- Si(001)-(2×1)-H surface in which the nearest equivalent top-layer site not bonded to the reaction site holds one As atom, reaction H* + H* → H2(g) (recombinative desorption) at neighbouring atoms of two dimers in one row (Si-H and Si-H), H-free As, 2.36 nm² cell: r²SCAN+rVV10 zero-point correction to the activation barrier -0.10 eV, zero-point correction to the reaction energy (to the separated products) -0.16 eV
- otherwise H-covered Ge(001)-2×1, strained by −1.5% in its plane, reaction Cl* + H* → HCl(g) (recombinative desorption) with one atom from each of two neighbouring top atoms that aren't dimerised (GeH-Cl and GeH-H), 2.48 nm² cell: r²SCAN+rVV10 zero-point correction to the activation barrier -0.13 eV, zero-point correction to the reaction energy (to the separated products) -0.06 eV
- otherwise Cl-covered Si(001)-2×1 with rebonded SB steps, reaction Cl* + H* → HCl(g) (recombinative desorption) at two neighbouring rebonded atoms at a step's foot (Ge-Cl and Ge-H), 4.73 nm² cell: r²SCAN+rVV10 (remark: the saddle may be that of another motion) zero-point correction to the activation barrier -0.03 eV
- fluorinated α-Al2O3(0001), with 5.1 terminal F and 5.1 bridging F per nm², etch step *AlF2 + HF(g) → *AlF2-F + H (on 1 O) (HF splitting its H-F bond), 1.37 nm² cell: r²SCAN+rVV10 zero-point correction to the activation barrier (from the adsorbed state) -0.02 eV, zero-point correction to the transition-state energy (relative to the separated reactants) 0.05 eV, zero-point correction to the adsorption energy before reaction 0.07 eV
- Ir(111), with a quarter layer of O in fcc hollows (2×2), reaction RuCp2 → C10H9Ru* + H* (dissociative adsorption), 1.02 nm² cell: r²SCAN+rVV10 (remark: the saddle covers only a later part of the step) zero-point correction to the activation barrier (from the start of the path) -0.05 eV, zero-point correction to the transition-state energy (relative to the separated reactants) -0.16 eV
- otherwise H-covered Ge0.875Sn0.125(001)-2×1, strained to the lattice of Ge (−1.9%), reaction Ge2H6(g) → GeH3* + GeH3* (dissociative adsorption) at the two atoms of one dimer (bare Ge and bare Ge), 2.56 nm² cell: r²SCAN+rVV10 (remark: one random arrangement of the alloy) zero-point correction to the activation barrier (from the adsorbed state) 0.01 eV, zero-point correction to the transition-state energy (relative to the separated reactants) 0.02 eV, zero-point correction to the adsorption energy before reaction 0.01 eV, zero-point correction to the reaction energy (from the separated reactants to the product) 0.02 eV
- H-terminated Si(100)-(2×1), one H per dimer atom, etch step (*Si)SiF3 + HCl(g) → *SiH + SiClF3(g) (HCl breaking the last Si-Si back bond; once the site has reacted with 2 HF), A = 1.18 nm² per surface cell: r²SCAN+rVV10 (remark: other bonds change too) zero-point correction to the activation barrier (from the adsorbed state) -0.07 eV, zero-point correction to the transition-state energy (relative to the separated reactants) -0.04 eV
- AlN(10-10), outermost Al atoms each bonded to one NH2, outermost N atoms each bonded to one H, reaction N-H* + AlCl3 → N-AlCl2* + HCl (first ligand exchange), lateral cell area of 0.93 nm²: r²SCAN+rVV10 zero-point correction to the activation barrier (from the adsorbed state) -0.08 eV, zero-point correction to the transition-state energy (relative to the separated reactants) 0.05 eV, zero-point correction to the adsorption energy before reaction 0.14 eV, zero-point correction to the reaction energy (from the separated reactants to the separated products) -0.12 eV
- otherwise clean 2×1 Si0.75Ge0.25(001), reaction H* + H* → H2(g) (recombinative desorption) at neighbouring atoms of two dimers in one row (Si-H and Si-H), lateral cell area of 2.41 nm²: r²SCAN+rVV10 (remark: one random arrangement of the alloy) zero-point correction to the activation barrier -0.10 eV, zero-point correction to the reaction energy (to the separated products) -0.16 eV
- clean Si(001)-(2×1), reaction SiH3CH3(g) → SiH2CH3* + H* (dissociative adsorption; SiH2CH3 goes to the Si atom and H to the Ga atom) at the two atoms of one dimer (bare Si and bare Ga), lateral cell area of 2.36 nm²: r²SCAN+rVV10 zero-point correction to the activation barrier (from the adsorbed state) -0.05 eV, zero-point correction to the transition-state energy (relative to the separated reactants) -0.02 eV, zero-point correction to the adsorption energy before reaction 0.03 eV, zero-point correction to the reaction energy (from the separated reactants to the product) 0.00 eV
- OH-terminated a-SiO2, 4.1 OH/nm², etch step (*O)2SiF2 + HF(g) → (*O)SiF3 + *OH (HF breaking the Si-O back bond), bonded neighbors of one Si in the initial state: F (1.58 Å), F (1.58 Å), O (1.59 Å), O (1.61 Å), lateral cell area 1.45 nm²: r²SCAN+rVV10 (remark: one patch of a glass that a learned potential made; one site of one small amorphous model; the surface is metastable, as it has a lower form) zero-point correction to the activation barrier (from the adsorbed state) -0.08 eV, zero-point correction to the transition-state energy (relative to the separated reactants) 0.01 eV, zero-point correction to the adsorption energy before reaction 0.08 eV, zero-point correction to the reaction energy (from the separated reactants to the product) 0.08 eV
- otherwise clean GaN(10-10) surface, reaction NH3(g) + H* → NH2* + H2(g) (exchange with a surface group; the molecule's H atom bonds to the surface group's H atom, and the rest of the molecule stays on the surface) at a surface Ga atom, lateral cell area of 1.32 nm²: r²SCAN+rVV10 zero-point correction to the activation barrier (from the adsorbed state) -0.18 eV, zero-point correction to the transition-state energy (relative to the separated reactants) -0.05 eV, zero-point correction to the adsorption energy before reaction 0.12 eV, zero-point correction to the reaction energy (from the separated reactants to the separated products) -0.13 eV
- ZnF2(110) slab, ligand transfer F* + AlCl(CH3)2 → Cl* + AlF(CH3)2, which hands Cl to a top Zn atom (originally bonded to 5 F), A = 1.65 nm² per surface cell: r²SCAN+rVV10 zero-point correction to the activation barrier (from the adsorbed state) 0.00 eV, zero-point correction to the transition-state energy (relative to the separated reactants) 0.07 eV, zero-point correction to the adsorption energy before reaction 0.07 eV
- β-phase Si3N4(0001) with surface group densities of 6.0 nm⁻² (NH2) and 6.0 nm⁻² (NH), reaction N-Si(SiCl3)Cl2* + NH3 → N-Si(SiCl3)Cl(NH2)* + HCl (co-reactant's ligand exchange; following N-H* + Si2Cl6 → N-Si(SiCl3)Cl2* + HCl; the grafted Si is bonded to one NH of the surface; SiCl3 = trichlorosilyl), lateral cell area of 1.50 nm²: r²SCAN+rVV10 (remark: the saddle may be that of another motion) zero-point correction to the activation barrier (from the adsorbed state) -0.09 eV, zero-point correction to the transition-state energy (relative to the separated reactants) 0.07 eV
- InF3(01-12) slab, ligand transfer F* + BCl3 → Cl* + BFCl2, which hands Cl to a top In atom (originally bonded to 6 F), A = 1.17 nm² per surface cell: r²SCAN+rVV10 (remark: the saddle may be that of another motion) zero-point correction to the activation barrier (from the adsorbed state) 0.00 eV, zero-point correction to the transition-state energy (relative to the separated reactants) 0.00 eV
- stepped 4H-SiC(000-1) surface with bilayer steps, H-terminated except at the reaction site, reaction C2H2(g) → C2H2* (addition to dangling bonds; one C atom bonds to each site) at two neighbouring atoms of a step's edge (bare Si and bare Si), lateral cell area of 2.62 nm²: r²SCAN+rVV10 (remark: a structure isn't fully relaxed; its electronic state is in doubt) zero-point correction to the activation barrier (from an intermediate) 0.03 eV, zero-point correction to the transition-state energy (relative to the separated reactants) 0.01 eV, zero-point correction to the adsorption energy before reaction 0.03 eV, zero-point correction to the reaction energy (from the separated reactants to the product) 0.16 eV
- a-InGaZnO4 surface with an areal OH density of 6.9 × 10¹⁴ cm⁻², reaction O-H* + BCl3 → O-BCl2* + HCl (first ligand exchange), lateral cell size 1.16 nm²: r²SCAN+rVV10 (remark: one patch of a glass that a learned potential made; other bonds change too; the saddle covers only part of the step) zero-point correction to the activation barrier (from the adsorbed state) 0.02 eV, zero-point correction to the transition-state energy (relative to the separated reactants) 0.04 eV
- clean ruthenium (0001) surface, reaction H2O → OH* + H* (dissociative adsorption), lateral cell area of 1.01 nm²: r²SCAN+rVV10 zero-point correction to the activation barrier (from the adsorbed state) -0.22 eV, zero-point correction to the transition-state energy (relative to the separated reactants) -0.14 eV, zero-point correction to the adsorption energy before reaction 0.08 eV, zero-point correction to the reaction energy (from the separated reactants to the product) -0.06 eV
- clean aluminum (111) surface, reaction RuO4 → RuO3* + O* (dissociative adsorption), lateral cell area of 1.10 nm²: r²SCAN+rVV10 (remark: other bonds change too; the saddle covers only a later part of the step) zero-point correction to the activation barrier (from the start of the path) -0.05 eV, zero-point correction to the transition-state energy (relative to the separated reactants) -0.01 eV
- otherwise clean Si(001)-2×1 with one P atom in the nearest like top site not bonded to the site, reaction SiH2Cl* → SiH2* + Cl* (decomposition of an adsorbed fragment; the group's Cl moves to a surface Si atom that is three or more bonds from its site, and its Si atom bonds to a surface Si atom that is two bonds from its site) at the two atoms of one dimer (Si-SiH2Cl and Si-Cl), lateral cell area of 2.36 nm²: r²SCAN+rVV10 zero-point correction to the activation barrier (from the start of the path) -0.02 eV
- bare MgO(100), etch step SOCl2(g) → Cl (on 1 Mg) + SOCl (on 2 Mg and 1 O) (SOCl2 breaking its S-Cl bond), 1.41 nm² cell: r²SCAN+rVV10 zero-point correction to the activation barrier (from the adsorbed state) -0.01 eV, zero-point correction to the transition-state energy (relative to the separated reactants) 0.01 eV, zero-point correction to the adsorption energy before reaction 0.02 eV, zero-point correction to the reaction energy (from the separated reactants to the product) 0.03 eV
- GaAs(100)-(2×2), ending in As dimers with one H each, etch step *AsH + HCl(g) → Cl (on 2 Ga) + *AsH-H (HCl splitting its H-Cl bond), A = 1.28 nm² per surface cell: r²SCAN+rVV10 zero-point correction to the activation barrier (from the adsorbed state) -0.08 eV, zero-point correction to the transition-state energy (relative to the separated reactants) -0.05 eV, zero-point correction to the adsorption energy before reaction 0.03 eV, zero-point correction to the reaction energy (from the separated reactants to the product) 0.04 eV
- bare bixbyite In2O3(111), reaction Hf(NMe2)4 → Hf(NMe2)3* + NMe2* (dissociative adsorption), lateral cell area of 1.78 nm²: r²SCAN+rVV10 (remark: the saddle covers only a later part of the step) zero-point correction to the activation barrier (from the adsorbed state) -0.02 eV, zero-point correction to the transition-state energy (relative to the separated reactants) -0.02 eV
- bare wurtzite ZnO(10-10), etch step *OH + *OH → *O + H2O(g) (H2O forming from OH and a neighbouring OH; once the site has reacted with 2 HCl), 1.34 nm² cell: r²SCAN+rVV10 (remark: the initial surface may have a lower form) zero-point correction to the activation barrier -0.14 eV, zero-point correction to the reaction energy (to the separated products) -0.12 eV
- NiSi(010) surface without adsorbates (Pnma indexing, shortest axis b), etch step CH3F(g) → CH3 (on 2 Ni) + F (on 1 Si) (CH3F breaking its C-F bond), A = 1.13 nm² per surface cell: r²SCAN+rVV10 (remark: the surface is metastable, as it has a lower form) zero-point correction to the activation barrier (from the adsorbed state) -0.08 eV, zero-point correction to the transition-state energy (relative to the separated reactants) -0.04 eV, zero-point correction to the adsorption energy before reaction 0.04 eV, zero-point correction to the reaction energy (from the separated reactants to the product) -0.05 eV